{"formula": "Na2ScCPO7", "sg": "P21/m", "xc": "DFT (PBE)", "lattice constant a [Å]": 5.386, "lattice constant b [Å]": 6.741, "lattice constant c [Å]": 9.154}
{"formula": "Suzuki-type CdNa6Cl8", "xc": "DFT (PBE)", "lattice constant a [Å]": 11.37, "density [g/cm³]": 2.412, "mean distance to the nearest neighbour [Å]": 2.761, "mean distance from Na to its 6 nearest neighbours [Å]": 2.846}